DFT results

Crystal	Functional	Remark	Segregation energy from the energetically most favorable site in bulk aluminum (negative if exothermic) [eV]
Cu diffusion along the Σ5 (001) twist grain boundary in fcc Al	r²SCAN	this method missed its lab check	-0.28